Simulation summary

orthorhombic Au₃Ge in Pmmn, no. 59 by DFT-LDA -> theoretical energy band gap 0.00 eV
orthorhombic PbZrO₃ in Amm2, no. 38, +0.75% uniaxial strain along [001] by AK13 -> conduction-band effective mass 0.46 m₀
tetragonal Co₄Zn₃Sn in I4/mmm, no. 139, on the lattice of Rh4Zn3Sn by SCAN+rVV10 -> N(E) within ~0.2 eV of EF 0.545 states/eV per atom
trigonal Hg₆S₄SeTe in P3m1, no. 156 by PBEsol+D3(BJ) -> theoretical energy band gap 0.00 eV
GeSbTe3 in R3m, +4.5% biaxial strain in the (0001) plane, other dimensions held by vdW-DF2 -> N(E) within ~0.2 eV of EF 0.748 states/eV per atom
Y3Sc2SiTe5 in C2/m by r2SCAN meta-GGA -> theoretical energy band gap 0.00 eV
monoclinic HfNb₂Sn in P2₁/m, no. 11 by r2SCAN meta-GGA -> atomic volume 20.2 Å³ per atom
cubic Mo₃As in Pm3̄n, no. 223 by MACE-MPA-0 (machine-learned potential) -> atomic volume 15.3 Å³ per atom
tetragonal CrPt₆Cu in P4/mmm, no. 123, P4/mmm order with 33% unlike pairs by GGA-PBEsol -> magnetic moment per atom 0.23 μB/atom
cubic Cu₃Ag in Pm3̄m, no. 221, on the lattice of Pt3Ag by SCAN -> theoretical energy band gap 0.00 eV
Al2GaP2As in I4mm, +1.5% biaxial strain in the (110) plane by MS-PBEl -> mean in-plane normal stress in the tension-positive convention 2.628 GPa
tetragonal Zn₃BN₃ in P4/mmm, no. 123 by SevenNet-l3i5 (machine-learned potential) -> lowest optical phonon frequency at Γ (imaginary shown as negative) -41.32 1/cm
trigonal V₂PdAuS₄ in P312, no. 149 by r2SCAN meta-GGA -> atomic volume 16.3 Å³ per atom
monoclinic NbMo₃ in P2₁/m, no. 11 by GGA-PBEsol -> formation energy per atom 0.27 eV atom⁻¹
Pb2SiO4 in Pmc21, on the lattice of Pb2GeO4 by HSE06 hybrid DFT -> theoretical energy band gap 2.69 eV
hexagonal Ga₂AlN₂P in P6₃mc, no. 186 by rSCAN -> N(E) within ~0.4 eV of EF 0.052 states/eV per atom
rhombohedral Hf₂GaC in R3m, no. 160, at 2 GPa by r2SCAN meta-GGA -> Fermi velocity averaged over the Fermi surface 6.399 10⁵ m/s
L12 ScIr₃ by HISS -> N(E) within ~0.2 eV of EF 0.726 states/eV per atom, Fermi velocity averaged over the Fermi surface 4.896 10⁵ m/s
monoclinic V₂Ti₂S₅Se₃ in Pm, no. 6 by rev-vdW-DF2 -> average nearest-neighbor distance at the 6-coordinate Ti site 2.460 angstrom
orthorhombic Ga₄AlP₂As₃ in Imm2, no. 44 by AK13 (remark: doubtful) -> conduction-band effective mass 0.16 m₀
monoclinic Cd₂Zn₂TeS₃ in Cm, no. 8 by HSE06 hybrid DFT -> atomic volume 24.8 Å³ per atom
orthorhombic Cu₂SiS₃ in Imm2, no. 44 by DFT-LDA -> theoretical energy band gap 0.18 eV; vs expt.: Cu2SiS3 (phase not stated): band gap = 2.56 eV
orthorhombic NiAuIn in Imma, no. 74, +1.6% uniaxial strain along [010] by SevenNet-0 (machine-learned potential) -> strain energy per atom 0.825 meV per atom, uniaxial stress (+ tensile, − compressive) 0.905 GPa
monoclinic Ga₆NP₃As₂ in Pm, no. 6 by MACE-MPA-0+D3(BJ) (machine-learned potential) (remark: without LO-TO splitting) -> highest phonon wavenumber at q = 0 (without LO–TO splitting) 475 1/cm